Q: What does LDA on r2SCAN+rVV10 geometries give for the 6-cation-layer rutile (P42/mnm) SnO2(110) slab in vacuum (2 × 1 lateral cell, no adsorbates, 2 N-for-O substitutions and 1 O vacancy per 43 Å² of cell area, dopants in the outermost cation plane) (remark: not checked against measurements)?
A: The solution energy (taking up NH3 and giving off H2O) is 1.703 eV per N and the change on doping in the vacuum-level step (face near the dopants minus far face) is -0.48 eV.

Task: estimate the r2SCAN-D4//ωB97X-D3(BJ) result for the product complex of the gas-phase protolysis Mo(N(CH3)2)4 + HCOOH → Mo(N(CH3)2)3(HCOO) + HN(CH3)2 (singlet) (remark: not checked against measurements).
Answer: enthalpy at 298 K relative to the separated reactants -112.2 kJ/mol